1. IrPd$_5$Si$_3$ in #119: PET-OMat-S (machine-learned potential) ΔE$_f$ -0.65 eV atom⁻¹
2. MnLi$_4$Au in #65: DFT-HSE06 (remark: not the ground state; doubtful: it includes the strain energy of another functional's geometry) ΔE$_f$ -0.17 eV atom⁻¹
3. Mn$_3$GeN$_2$ in #194: MACE-MPA-0 (machine-learned potential) ΔE$_f$ -0.21 eV atom⁻¹
4. BaSrAg$_2$BiSb in #44: DFT-r2SCAN ΔE$_f$ -0.82 eV atom⁻¹
5. HgMg$_4$SSe$_4$ in #160: DFT-PBEsol ΔE$_f$ -1.04 eV atom⁻¹
6. Y$_2$WMoSi$_2$C in #8: PET-OMAD-S (machine-learned potential) ΔE$_f$ -0.60 eV atom⁻¹
7. Zr$_2$Mo$_3$Ni in #166: SevenNet-l3i5 (machine-learned potential) ΔE$_f$ -0.19 eV atom⁻¹
8. CuGaO$_2$ in #5, C2-type ordering: DFT-PBEsol ΔE$_f$ -1.19 eV atom⁻¹
9. Na$_5$CrNi$_4$O$_{10}$ in #166: PBE+U ΔE$_f$ -1.52 eV atom⁻¹
10. Pd$_5$Ag$_2$Se in #107: DFT-r2SCAN ΔE$_f$ -0.09 eV atom⁻¹
11. CaPt$_2$GaPb in #129: MACE-MPA-0 (machine-learned potential) ΔE$_f$ -0.60 eV atom⁻¹
12. SnReMoS6 in P3m1: DFT-HSE06 (remark: doubtful: it includes the strain energy of another functional's geometry) ΔE$_f$ -0.29 eV atom⁻¹
13. ScHf$_2$Fe$_9$ in #166: OFR2 (remark: doubtful: it includes the strain energy of another functional's geometry) ΔE$_f$ -0.20 eV atom⁻¹
14. ScNiTiSi2 in C2/m: DFT-PBEsol ΔE$_f$ -0.88 eV atom⁻¹
15. Fe$_7$SnAl$_4$ in #164: DFT-r2SCAN ΔE$_f$ -0.09 eV atom⁻¹
16. CoAg2AuIn2 in P3m1: MS-PBEl (remark: doubtful: it includes the strain energy of another functional's geometry) ΔE$_f$ -0.01 eV atom⁻¹
17. NiCo$_3$Ge$_3$Si in #146: DFT-r2SCAN (remark: doubtful: it includes the strain energy of another functional's geometry) ΔE$_f$ -0.15 eV atom⁻¹
18. Nb7Si in I4/mmm: AM05 ΔE$_f$ -0.11 eV atom⁻¹
19. tetragonal YNbO4 in I41/a: DFT-HSE06 ΔE$_f$ -3.37 eV atom⁻¹
20. Sc$_4$Bi$_3$S in #65: DFT-r2SCAN ΔE$_f$ -1.09 eV atom⁻¹
21. RuCo$_4$Ag$_3$ in #47: DFT-r2SCAN (remark: doubtful: it includes the strain energy of another functional's geometry) ΔE$_f$ 0.40 eV atom⁻¹
22. Mg3Y4Sn in R-3m: DFT-r2SCAN ΔE$_f$ -0.34 eV atom⁻¹
23. FeCoAl in #107: WC ΔE$_f$ -0.29 eV atom⁻¹
24. In$_2$CaGe in #225: SCAN (remark: doubtful: it includes the strain energy of another functional's geometry) ΔE$_f$ -0.18 eV atom⁻¹